Simulation summary

| compound | symmetry | theory | formation enthalpy [eV/atom] | experiment |
|---|---|---|---|---|
| AgF7MgZn | P1 | r²SCAN | -2.37 | - |
| GdIrPb | P-62m | r²SCAN | -0.63 | - |
| F6MgPb2 | I4/mmm | r²SCAN | -3.00 | - |
| LaLu2Pt2 | P2_1/m | GGA-PBEsol | -0.97 | - |
| ZrTa3N2 | Pc | r²SCAN | -1.11 | - |
| lithium monophosphide | Pna2_1 | r²SCAN | -0.54 | - |
| AsSSe | P2_1/c | r²SCAN+D4 | -0.07 | - |
| FeH(OH)F2·H2O | C2/m | r²SCAN+rVV10 | -1.46 | - |
| SSeTa | R3m | r²SCAN+rVV10 | -1.07 | - |
| cryolite-type sodium hexafluoroferrate(III) | - | GGA-PBE | -2.57 | - |
| Ti2Ni5Pt | Cmcm | GGA-PBE | -0.57 | - |
| Li2Ni5Ga | I4/mmm | GGA-PBE | -0.13 | - |
| AlBaH3 | Cmcm | r²SCAN | -0.42 | - |
| Mg2(OH)3Cl | Pm | r²SCAN+rVV10 | -1.95 | (Mg(OH)2)3MgCl2 (phase not stated): formation enthalpy = -3462.2 kJ/mol (298 K) |
| As2KSn2 | P6_3/mmc | r²SCAN | -0.35 | - |
| Sc2Fe4Co7 | R-3m | GGA-PBE | -0.11 | - |